Within HSE06 on r²SCAN+rVV10 geometries, Hf-doped wurtzite AlN with Hf on 6.25% of cation sites and charge-compensating vacancies on 2.08% of cation sites (film orientation (0001), 0% biaxial strain, single quasi-random Al₄₄Hf₃N₄₈ supercell, lowest unconstrained path located for switching 48 formula units) (remark: not checked against measurements) is found to have an energy barrier for polarization reversal of 77.7 meV per formula unit. Within DFT-r2SCAN, (Be, Ge)-codoped w-GaN with Be on 16.7% and Ge on 16.7% of cation sites (zero stress, one Ga₃₂Be₈Ge₈N₄₈ SQS supercell, coherent switching path through the planar layered-hexagonal structure) (remark: not checked against measurements) is found to have an energy barrier for polarization reversal of 470.3 meV per formula unit, an energy difference between the reversed and initial states at fixed dopant positions of 1.1 meV per formula unit and a ferroelectric polarization Ps along c, half of the total reversal 2P_s of 139.3 μC/cm². Within DFT-PBEsol, wurtzite AlN with Ca on 16.7% of the cation sites and Sn on 16.7% of the cation sites (stress-free, one quasi-random Al32Ca8Sn8N48 cell, uniform polarization reversal through the layered hexagonal structure) (remark: not checked against measurements) is found to have an energy barrier for polarization reversal of 210.8 meV per formula unit, an energy difference between the reversed and initial states at fixed dopant positions of -12.3 meV per formula unit and a ferroelectric polarization Ps along c, half of the total reversal 2P_s of 119.5 μC/cm². Y-doped wurtzite AlN with Y on 33.3% of cation sites (film orientation (0001), +2% biaxial strain, single quasi-random Al₃₂Y₁₆N₄₈ supercell, lowest unconstrained path located for switching 48 formula units) was studied in DFT-r2SCAN (remark: not checked against measurements), where its energy barrier for polarization reversal equals 30.3 meV per formula unit. polar orthorhombic (Pca21) ZrO2 with Ba on 6.25% of the cation sites and compensating vacancies on 3.12% of the O sites ((111) film at -2% biaxial strain, one quasi-random Zr30Ba2O62 cell, uniform polarization reversal with oxygen crossing the cation planes, through Pbcm) was studied in DFT (LDA) (remark: not checked against measurements), where its energy barrier for polarization reversal equals 98.2 meV per formula unit, its energy difference between the reversed and initial states at fixed dopant positions equals -5.5 meV per formula unit and its ferroelectric polarization Ps along c, half of the total reversal 2P_s equals 57.0 μC/cm². Y,H-codoped polar orthorhombic ZrO₂ (Pca2₁) with Y on 3.12% of cation sites and H on 1.56% of anion sites (0 GPa, one Zr₃₁YO₆₃H quasirandom supercell, lowest of the unconstrained ferroelectric switching paths found, 32 formula units) was studied in DFT-PBEsol (remark: not checked against measurements; its saddle is one of uniform reversal), where its energy barrier for polarization reversal equals 37.3 meV per formula unit. Within r²SCAN+rVV10, polar orthorhombic (Pca21) Hf0.5Zr0.5O2 with Y on 6.25% of the cation sites and Ta on 6.25% of the cation sites ((001) film at 0% biaxial strain, one quasi-random Hf14Zr14Y2Ta2O64 cell, uniform polarization reversal with oxygen crossing the cation planes, through Pbcm) (remark: not checked against measurements) is found to have an energy barrier for polarization reversal of 146.9 meV per formula unit, an energy difference between the reversed and initial states at fixed dopant positions of 0.1 meV per formula unit and a ferroelectric polarization Ps along c, half of the total reversal 2P_s of 67.6 μC/cm². Within HSE06 on r²SCAN+rVV10 geometries, (Mg, V)-codoped w-AlN with Mg on 25% and V on 12.5% of cation sites (zero stress, one Al₃₀Mg₁₂V₆N₄₈ SQS supercell, coherent switching path through the planar layered-hexagonal structure) (remark: not checked against measurements) is found to have an energy barrier for polarization reversal of 88.6 meV per formula unit. Gd,F-codoped polar orthorhombic Hf₀.₅Zr₀.₅O₂ (Pca2₁) with Gd on 12.5% of cation sites and F on 6.25% of anion sites (stress-free, one SQS (Hf₁₄Zr₁₄Gd₄O₆₀F₄), homogeneous switching, polar layers become spacers and spacers become polar) was studied in DFT (LDA) (remark: not checked against measurements), where its energy barrier for polarization reversal equals 77.4 meV per formula unit, its energy difference between the reversed and initial states at fixed dopant positions equals 59.7 meV per formula unit and its ferroelectric polarization Ps along c, half of the total reversal 2P_s equals 50.5 μC/cm². Within r²SCAN+rVV10, wurtzite Al0.67Sc0.33N with Ca on 8.33% of the cation sites and Ti on 8.33% of the cation sites (stress-free, one quasi-random Al24Sc16Ti4Ca4N48 cell, uniform polarization reversal through the layered hexagonal structure) (remark: not checked against measurements) is found to have an energy barrier for polarization reversal of 58.3 meV per formula unit, an energy difference between the reversed and initial states at fixed dopant positions of 20.9 meV per formula unit and a ferroelectric polarization Ps along c, half of the total reversal 2P_s of 97.2 μC/cm². Within DFT-PBEsol, (Zn, Zr)-codoped w-AlN with Zn on 16.7% and Zr on 16.7% of cation sites ((0001) layer under equibiaxial strain of -1%, one Al₃₂Zn₈Zr₈N₄₈ special quasi-random cell, domain-wall-free polarity inversion through the h-BN-like layered structure) (remark: not checked against measurements) is found to have an energy barrier for polarization reversal of 340.2 meV per formula unit, an energy difference between the reversed and initial states at fixed dopant positions of -7.9 meV per formula unit and a ferroelectric polarization Ps along c, half of the total reversal 2P_s of 123.8 μC/cm². wurtzite GaN with Be on 25% of the cation sites and Sn on 25% of the cation sites (stress-free, one quasi-random Ga24Be12Sn12N48 cell, uniform polarization reversal through the layered hexagonal structure) was studied in DFT-PBEsol (remark: not checked against measurements), where its energy barrier for polarization reversal equals 342.7 meV per formula unit, its energy difference between the reversed and initial states at fixed dopant positions equals 11.8 meV per formula unit and its ferroelectric polarization Ps along c, half of the total reversal 2P_s equals 132.7 μC/cm².